Computed values

Sc2Ge2O5 (P-3m1) / DFT-LDA (remark: doubtful: the k-mesh, or the interpolation on it, may be too coarse) / onset of strong absorption (10 per μm): 2.335 eV
CO2 (R-3m), at 1.5 GPa / DFT-LDA / onset of strong absorption (10 per μm): 7.759 eV / reflectance at 589 nm: 5.604 % / refractive index at 589 nm: 1.620 / extinction coefficient at 589 nm: 0.000 / refractive index at 193 nm: 1.959 / extinction coefficient at 193 nm: 0.000 [measured: CO2 (cubic) at ambient pressure: refractive index 1.4 (at 589 nm, solid CO2)]
YLuH2O2S2 (Pm) / TASK / onset of strong absorption (10 per μm): 4.925 eV / reflectance at 589 nm: 12.18 % / refractive index at 589 nm: 2.072 / extinction coefficient at 589 nm: 0.000 / refractive index at 193 nm: 2.511 / extinction coefficient at 193 nm: 0.987
SnSeTe (I212121) / evGW@r²SCAN / onset of strong absorption (10 per μm): 3.030 eV / reflectance at 589 nm: 22.61 % / refractive index at 589 nm: 2.813 / extinction coefficient at 589 nm: 0.000 / refractive index at 193 nm: 1.926 / extinction coefficient at 193 nm: 1.879
SrAsH (R3m), +0.75% biaxial strain in the (0001) plane / DFT (PBEsol) / onset of strong absorption (10 per μm): 1.692 eV / reflectance at 589 nm: 33.72 % / refractive index at 589 nm: 3.496 / extinction coefficient at 589 nm: 0.941 / refractive index at 193 nm: 1.696 / extinction coefficient at 193 nm: 1.927
ordered ZnSe0.125Te0.875 (Pmm2) / TPSSh / onset of strong absorption (10 per μm): 3.066 eV / reflectance at 589 nm: 25.59 % / refractive index at 589 nm: 3.047 / refractive index at 193 nm: 1.797
TiSn4S4Se6 (P3m1) / HSE06+D3(BJ) / onset of strong absorption (10 per μm): 2.284 eV / reflectance at 589 nm: 29.55 % / refractive index at 589 nm: 3.338 / extinction coefficient at 589 nm: 0.366 / refractive index at 193 nm: 2.572 / extinction coefficient at 193 nm: 2.176
germanium diselenide (GeSe2) (P4_12_12), sheared by +1.5% between the [100] and [001] axes / hybrid DFT (HSE06) / onset of strong absorption (10 per μm): 2.727 eV / reflectance at 589 nm: 24.95 % / refractive index at 589 nm: 2.996 / extinction coefficient at 589 nm: 0.000 / refractive index at 193 nm: 1.978 / extinction coefficient at 193 nm: 1.787 [measured: unstrained GeSe2 (phase not stated): refractive index 2.65 (at 589 nm, least principal value)]
ordered Tl2Cd0.5Hg0.5SiS4 (P-42m) / DFT (PBEsol) / onset of strong absorption (10 per μm): 2.108 eV / reflectance at 589 nm: 32.92 % / refractive index at 589 nm: 3.627 / refractive index at 193 nm: 1.689 / extinction coefficient at 193 nm: 2.089
BeCu2GeS4 (I-4) / GW (G₀W₀@r²SCAN) / onset of strong absorption (10 per μm): 2.631 eV / reflectance at 589 nm: 25.39 % / refractive index at 589 nm: 3.032 / extinction coefficient at 589 nm: 0.012 / refractive index at 193 nm: 2.465 / extinction coefficient at 193 nm: 1.591
gamma-tellurium dioxide, under uniaxial strain of -2% in the [001] direction / SG4 / onset of strong absorption (10 per μm): 3.272 eV / reflectance at 589 nm: 20.09 % / refractive index at 589 nm: 2.625 / extinction coefficient at 589 nm: 0.000 / refractive index at 193 nm: 2.022 / extinction coefficient at 193 nm: 1.704 [measured: unstrained TeO2 (P41212): refractive index 2.325 (mean index)]
As4GeS8 (F-43m), at a pressure of 4.5 GPa / rSCAN / onset of strong absorption (10 per μm): 1.866 eV / reflectance at 589 nm: 40.05 % / refractive index at 589 nm: 4.247 / extinction coefficient at 589 nm: 0.897 / refractive index at 193 nm: 1.716 / extinction coefficient at 193 nm: 2.199
BeNa2GeS4 (I-4) / DFT (PBEsol) / onset of strong absorption (10 per μm): 3.352 eV / reflectance at 589 nm: 19.13 % / refractive index at 589 nm: 2.555 / extinction coefficient at 589 nm: 0.000 / refractive index at 193 nm: 2.469 / extinction coefficient at 193 nm: 2.015
NaLi2AcP2 (P-3m1), under uniaxial strain of +1.6% in the [0001] direction / hybrid DFT (HSE06) / onset of strong absorption (10 per μm): 2.179 eV / reflectance at 589 nm: 31.70 % / refractive index at 589 nm: 3.533 / extinction coefficient at 589 nm: 0.377 / refractive index at 193 nm: 2.086 / extinction coefficient at 193 nm: 2.501
ordered Cd0.75Zn0.25S (R-3m), at a pressure of 4 GPa / GW (G₀W₀@r²SCAN) / onset of strong absorption (10 per μm): 3.551 eV / reflectance at 589 nm: 23.77 % / refractive index at 589 nm: 2.903 / extinction coefficient at 589 nm: 0.007 / refractive index at 193 nm: 1.785 / extinction coefficient at 193 nm: 2.352
NiN4H6O4 (C2/m), at 6 GPa / hybrid DFT (HSE06) / onset of strong absorption (10 per μm): 3.792 eV / reflectance at 589 nm: 11.30 % / refractive index at 589 nm: 2.013 / extinction coefficient at 589 nm: 0.000 / refractive index at 193 nm: 1.603 / extinction coefficient at 193 nm: 0.774